At the r2SCAN+rVV10 level, a shorted capacitor of wurtzite Al0.67Sc0.33N (0001) between Ti-ended TiN(111) electrodes (8 cation planes thick, ordered alloy with zigzag chains of the rarer cation, rock-salt TiN strained to fit the film, abrupt single-domain model, with 1/3 H added for each outermost cation at its top interface, polarized toward the top interface, planes counted from the interface that the polarization points away from) (remark: not checked against measurements; the electrode is strained by up to 5.6%) shows a polar cation–anion off-centring along the film normal in cation layer 7 of 0.52 Å and a polar cation–anion off-centring along the film normal in cation layer 8 of 0.56 Å.
At the r2SCAN+rVV10 level, a wurtzite Ga₀.₆₇Sc₀.₃₃N(0001) film sandwiched between Ta-terminated TaC(111) electrodes under short-circuit conditions (8 cation planes thick, ordered alloy with zigzag chains of the rarer cation, rock-salt TaC strained to fit the film, abrupt single-domain model, planes counted from the interface that the polarization points away from) (remark: not checked against measurements) shows a polar cation–anion off-centring along the film normal in cation layer 7 of 0.56 Å and a polar cation–anion off-centring along the film normal in cation layer 8 of 0.53 Å.
According to r2SCAN+rVV10, (0001)-oriented wurtzite Al₀.₆₇Sc₀.₃₃N between shorted (111)-oriented rhodium electrodes (8 cation planes thick, ordered alloy with zigzag chains of the rarer cation, fcc Rh strained to fit the film, abrupt single-domain model, polarized from bottom to top, with one N moved from the film's outermost layer into the electrode at the top interface, one per 83 Å², neutral cell, planes counted from the interface that the polarization points away from) (remark: not checked against measurements) has a polar cation–anion off-centring along the film normal in cation layer 7 of 0.48 Å and a polar cation–anion off-centring along the film normal in cation layer 8 of 0.68 Å.
According to r2SCAN+rVV10, a polar Pca2_1 ZrO₂(001) slab between the (110) faces of two molybdenum electrodes shorted together (8 cation planes thick, bcc Mo strained to fit the film, abrupt single-domain model, polarization counted from cubic fluorite, with 1/2 O added for each outermost cation at its top interface, polarized away from the top interface, planes counted from the interface that the polarization points away from) (remark: not checked against measurements) has a polar cation–anion off-centring along the film normal in cation layer 7 of 0.30 Å.